Computed values

| compound | case | method | remark | result |
|---|---|---|---|---|
| thermal ALD of Mo on Mo(110) using sequential pulses of Cp2MoH2, O2 and H2 | doses: 10 Pa for 2 s then 100 Pa for 10 s then 100 Pa for 10 s, with 5 s purges | a mean-field microkinetic model on rev-vdW-DF2 (worse than guessing on published processes) | this model missed its lab check; the model has no sink for the precursor's carbon, so any that stays limits growth; saturation is unsure, as dense layers rebuild the surface; self-limited growth, with solid MoO2 favoured | net Mo gain per ALD cycle at a substrate temperature of 200 °C 1.7 atoms/nm²; net Mo gain per ALD cycle at a substrate temperature of 300 °C 1.5 atoms/nm² |
| three-step thermal ALD of MoSi2 with Mo(CO)6, SiHCl3 and H2 pulses, in that order, on Si-terminated tetragonal MoSi2(112) | doses: 10 Pa for 2 s then 100 Pa for 10 s then 100 Pa for 10 s, with 5 s purges | a mean-field microkinetic model on r2SCAN+rVV10//rev-vdW-DF2 (worse than guessing on published processes) | this model missed its lab check; the model has no sink for the precursor's carbon, so any that stays limits growth; no growth of MoSi2; that may be false, as this functional puts deposition too far uphill | net Mo gain per ALD cycle at a substrate temperature of 100 °C 0.00 atoms/nm²; net Si gain per ALD cycle at a substrate temperature of 100 °C 0.00 atoms/nm²; net Mo gain per ALD cycle at a substrate temperature of 200 °C 0.00 atoms/nm²; net Si gain per ALD cycle at a substrate temperature of 200 °C 0.00 atoms/nm² |
| thermal ALD of Mo3Si on Si-terminated Mo3Si(110) from Mo((CH3)3CN)2(N(CH3)2)2, then SiHCl3, then H2 | doses: 10 Pa for 2 s then 100 Pa for 10 s then 100 Pa for 10 s, with 5 s purges | a mean-field microkinetic model on rev-vdW-DF2 (worse than guessing on published processes) | this model missed its lab check; growth from the precursor alone may be false; the model has no sink for the precursor's carbon, so any that stays limits growth; some by-products' volatility is assumed; saturation is unsure, as dense layers rebuild the surface; unlimited, CVD-like growth from an endless supply of gas, off the film's composition, with solid C favoured; the precursor alone deposits more if its residues can form a compound | net Mo gain per ALD cycle at a substrate temperature of 300 °C 4.1 atoms/nm²; net Si gain per ALD cycle at a substrate temperature of 300 °C 8.0 atoms/nm²; net Mo gain per ALD cycle at a substrate temperature of 400 °C 94 atoms/nm²; net Si gain per ALD cycle at a substrate temperature of 400 °C 150 atoms/nm² |